low-cristobalite SiO₂(101) carrying 4.9 single (Q³) SiOH groups per 100 Å², reaction O-H* + ScCp3 → O-Sc(C5H5)2* + CpH (first ligand exchange), calculated in a cell of 1.63 square nanometers by transition-state theory on r²SCAN+rVV10 (remark: this method missed its lab check on barriers) → decadic logarithm of the unimolecular rate constant (s⁻¹) for reaction of the adsorbed complex at 100 °C 9.9, decadic logarithm of the unimolecular rate constant (s⁻¹) for reaction of the adsorbed complex at 200 °C 10.5, decadic logarithm of the unimolecular rate constant (s⁻¹) for reaction of the adsorbed complex at 300 °C 10.9, decadic logarithm of the unimolecular rate constant (s⁻¹) for reaction of the adsorbed complex at 400 °C 11.2